Simulation summary

[r2SCAN] cubic Pd₃Sn₂S₂ (I2₁3), Bi_Sn, 1/8 substitution (remark: doubtful: the cell may not be fully relaxed): lattice constant a = 8.245 Å, volume change per atom = 0.726 %
[r2SCAN] trigonal Au₇Ag₂ (P3̄1m), Zn_Au (next to 6 Ag and 6 Au), 1/21 substitution: lattice constant a = 4.997 Å, lattice parameter c = 7.224 Å, average distance from the dopant site to its 12 nearest neighbors = 2.865 Å, volume change per atom = -0.479 %
[PBEsol] monoclinic ordered NbAs₀.₅P₀.₅ (Pc): lattice constant a = 4.785 Å, lattice constant b = 9.558 Å, lattice parameter c = 6.198 Å
[r2SCAN] SrSnO3 (Imma), Ba substituting for Sr, 12.5% Ba: lattice constant a = 5.743 Å, lattice constant b = 8.090 Å, lattice parameter c = 5.787 Å, average distance from the dopant site to its 5 nearest neighbors = 2.708 Å, volume change per atom = 0.823 %
[r2SCAN] Al2B6N5P3 (P3m1): lattice constant a = 2.954 Å, lattice parameter c = 19.72 Å
[r2SCAN] tetragonal TiPd₁₂Sn₃ (P4/mmm), Ga_Sn (site 2 of 2), 1/6 substitution: lattice constant a = 3.967 Å, lattice parameter c = 15.80 Å, average distance from the dopant site to its 12 nearest neighbors = 2.790 Å, volume change per atom = -1.020 %
[r2SCAN] rhombohedral LaCuO₃: lattice constant a = 5.487 Å, lattice parameter c = 13.18 Å [measured: a = 5.499, c = 13.217 Å (trigonal)]
[r2SCAN+D3(BJ)] monoclinic NbWS₃Se (Pm): lattice constant a = 5.706 Å, lattice constant b = 3.290 Å, lattice parameter c = 6.443 Å